ordered BaSn0.25Ge0.75O3 (space group #1), -1% biaxial strain in the (001) plane by PBEsol (remark: doubtful) => harmonic mean of the directional hole effective masses 2.808 m_0
PbMg5S4Se2 (space group #156) by PBEsol => formation energy -1.18 eV/atom
Hf3Fe4Ga (space group #166) by MACE-MPA-0 (machine-learned potential) => bulk modulus B0 155 GPa
TiMo2Pt2Al4 (space group #21), at 4 GPa by PBEsol => electronic DOS in a window of about ±0.2 eV centered on the Fermi energy 0.850 states/eV per atom
infinite-layer YNiO2 (space group P4/mmm) by mBEEF => calculated energy gap 0.00 eV
Pd3PtNi6 (space group Pm), Pm order with 18% unlike pairs by r2SCAN => electronic DOS in a window of about ±0.4 eV centered on the Fermi energy 0.873 states/eV per atom, spin polarization around the Fermi energy -64.46 %, largest single-site spin moment (m_max) 1.022 μ_B, relative energy taking the Pm atomic ordering with 54% unlike-species pairs as zero -15.17 meV atom⁻¹
CuBC4N4 (space group #215), +2% biaxial strain in the (110) plane, other dimensions held by r2SCAN => calculated min. direct gap 3.467 eV
Zr2GePTe2 (space group #115) by rev-vdW-DF2 (remark: without LO-TO splitting) => maximum zone-center phonon frequency (no LO-TO splitting) 306 cm^-1
SrFeAlSe4 (space group P4/nbm) by HSE06 => formation energy -1.19 eV/atom
In2Al4As3P3 (space group #156), -0.75% biaxial strain in the (0001) plane by HSE06 => out-of-plane strain ε⊥ for the (0001) orientation 0.399 %
Y4PdAu2Zn (space group #166), on the lattice of Y4PdCu2Zn by HISS+SOC => calculated energy gap 0.00 eV
C18H15BrF3NO (space group #1) by rVV10 (remark: doubtful: the cell isn't fully relaxed) => harmonic mean of the directional hole effective masses 4.017 m_0
BaPbO2 (space group #123), on the lattice of BaCaO2 by LDA => bulk modulus B0 135 GPa
Y2ScTiO6 (space group #148) by SevenNet-l3i5+D3(BJ) (machine-learned potential) => average volume per atom 12.2 Å³ per atom
MgLa2CrO6 (space group #148) by PBEsol => average volume per atom 11.5 Å³ per atom
V3PbC (space group #63), at 16 GPa by OFR2 => calculated energy gap 0.00 eV
ordered Cs3OCl0.5Br0.5 (space group #65) by HSE06 => average volume per atom 37.8 Å³ per atom
Cr4C3O (space group #65) by PBEsol => polycrystalline longitudinal sound velocity 8.265 km/s, transverse sound velocity vt of the polycrystalline aggregate 4.148 km/s, elastic-constant Debye temperature TD 679.5 K
ScPtCuGa (space group #216) by PET-OMat-S (machine-learned potential) => bulk modulus B0 127 GPa
SnCd2HgS4 (space group I-42m) by HSE06 => average volume per atom 27.6 Å³ per atom
ordered WS0.75Se1.25 (space group #6), -0.8% biaxial strain in the (001) plane by rev-vdW-DF2 => average volume per atom 19.4 Å³ per atom
Li2Ba2SbBi (space group #187), +3% shear strain between [0001] and [11-20] by LDA (remark: doubtful) => electron band mass 0.30 m_0
rhombohedral AgBiSe2 (space group R-3m), at 6 GPa by r2SCAN => absorption edge at α = 10 μm⁻¹ 1.620 eV, power reflection coefficient at 589 nm 60.12 %, index of refraction at 589 nm 6.927, 589 nm extinction coefficient 2.577, index of refraction at 193 nm 1.076, 193 nm extinction coefficient 1.594
UCoP2 (space group #129), +2% uniaxial strain along [001] by r2SCAN => electronic DOS in a window of about ±0.2 eV centered on the Fermi energy 0.658 states/eV per atom, spin polarization around the Fermi energy 64.01 %, largest single-site spin moment (m_max) 2.096 μ_B
Mg2ZnHg3O6 (space group #12) by MACE-MPA-0 (machine-learned potential) => formation energy -1.40 eV/atom
InSb2Se4 (space group #8), Cm order by OFR2 (remark: doubtful: it includes the strain energy of another functional's geometry) => relative energy taking the C2/m atomic ordering with 40% unlike-species pairs as zero -0.563 meV atom⁻¹
Ca2Lu2O5 (space group #123) by HSE06 => crystallographic density Dx 6.149 g/cm³, ⟨dNN⟩ 2.246 angstrom, lattice constant a 4.181 angstrom, c lattice constant 7.881 angstrom, mean first-shell distance at the Ca site 2.906 angstrom
Fe3Pt2Ni (space group #12), at 9 GPa by HSE12s => net spin moment 1.90 Bohr magnetons per atom
Ni7Au2 (space group #189) by BLYP => electronic DOS in a window of about ±0.2 eV centered on the Fermi energy 1.849 states/eV per atom, spin polarization around the Fermi energy -81.25 %, largest single-site spin moment (m_max) 0.759 μ_B
EuHCl (space group #129), +0.5% uniaxial strain along [110] by PBEsol+U => calculated energy gap 1.90 eV
Li2MgPbS4 (space group #82) by HSE12s => calculated min. direct gap 2.645 eV
Zr2Zn3Al3 (space group #47), +1.5% biaxial strain in the (100) plane by LDA => electronic DOS in a window of about ±0.2 eV centered on the Fermi energy 0.303 states/eV per atom